r2SCAN+U+rVV10 gives CsTl2TiBr6 in C2/m, #12 an electron effective mass m* of 15.00 m_0.

r2SCAN+rVV10 predicts that C18H14FNO3S in P-1, #2 has a C 2p orbital occupancy per atom of 2.8, an occupied C 2p band center relative to the valence band maximum of -4.76 eV, a H 1s orbital occupancy per atom of 0.7, an occupied H 1s band center relative to the valence band maximum of -5.86 eV, an O 2p orbital occupancy per atom of 4.6 and an occupied O 2p band center relative to the valence band maximum of -4.10 eV.

r2SCAN+rVV10 predicts that ordered RbCaSb0.5P0.5 in P4mm, #99 has a m_e* (∥ ab) of 0.29 m_0 and an electron m* (∥ c) of 0.38 m_0.

DFT (r2SCAN) gives Ca4Ni2CuC5 in C2/m, #12 a ħω_p of 2.33 eV, an RMS Fermi velocity of 4.32 ×10⁵ m/s, a bulk resistivity × electron mean free path of 41.3 ×10⁻¹⁶ Ω m², a minimum plasma frequency of 1.63 eV, a plasma frequency along the direction where it is highest of 2.99 eV and a product of resistivity and electron mean free path along the most favourable axis of 27.7 ×10⁻¹⁶ Ω m².